Calculated properties

Experimentally, unstrained CdCl2 (R-3m) has a refractive index of 1.714 (at 589 nm, least principal value).
Task: estimate the r2SCAN+D3(BJ)-ATM result for CdCl2 (R-3m, no. 166) (ε_biax = +2% in the (0001) plane).
Answer: lowest zone-center optical phonon frequency (negative if imaginary) 133.7 cm-1, orientationally averaged electronic relative permittivity εr,∞ 3.231, n∞ (orientational average) 1.797 and birefringence Δn (ne − no) -0.164

Task: estimate the PET-MAD-S 1.6 (machine-learned potential) result for TiO2-II ((010) plane strained biaxially by +3%, remaining dimensions unchanged).
Answer: E_strain 28.25 meV per atom and average in-plane stress (tensile positive) 14.10 GPa

Task: estimate the PET-OMat-S (machine-learned potential) result for Fe2NCl (P3m1, no. 156) (remark: without LO-TO splitting).
Answer: ω_max(Γ) 598 cm-1

Task: estimate the DFT-PBE result for FePtPd2 (Fm-3m, no. 225) (pressure: 4 GPa).
Answer: net magnetization 0.98 μB/atom

Task: estimate the DFT (r2SCAN) result for Sr3HfMn2O9 (P4mm, no. 99).
Answer: average volume per atom 12.1 A^3/atom

Q: What does r2SCAN+rVV10 give for WNbP2Br2 (P-6m2) (+0.8% biaxial strain in the (0001) plane)?
A: The density of states within about 0.2 eV of the Fermi energy is 0.694 states/eV per atom.

Task: estimate the DFT-PBEsol result for HfGe2Si3N8 (Pm, no. 6) ((100) plane strained biaxially by +1.6%, remaining dimensions unchanged).
Answer: theoretical minimum vertical band gap 2.528 eV

Q: What does DFT-PBE give for MoSiO4 (Cmmm, no. 65)?
A: The average volume per atom is 9.6 A^3/atom.

Task: estimate the CHGNet 0.3.0 (machine-learned potential) result for Mn3SeO6 (R-3, no. 148).
Answer: incompressibility 127 GPa

Q: What does DFT-PBE give for La2ScInO6 (P4/mmm)?
A: The electron band mass is 1.13 m0.

Task: estimate the DFT-PBE result for a two-dimensional crystal of CuCl2 (uniaxial strain of +3% in the sheet plane, transverse to the shortest primitive vector).
Answer: work function φ 6.46 eV

Task: estimate the MACE-MPA-0 (machine-learned potential) result for ThGa2C (R-3m, no. 166).
Answer: lowest zone-center optical phonon frequency (negative if imaginary) -230.7 cm-1